First-principles data

r2SCAN gives the (112) facet of Pd6GaSb (space group #123) a surface energy per unit area of 1.25 J/m2. r2SCAN predicts that the (116) facet of Ac3Os4Ge13 (space group #119) has a surface energy per unit area of 0.99 J/m2. r2SCAN predicts that the (110) facet of Ti6O11 (space group #12) has a surface energy per unit area of 0.84 J/m2. r²SCAN+rVV10 gives the (0001) surface of K3Sc4Te8 (space group P63/mmc) (another cut) a surface energy per unit area of 0.72 J/m2.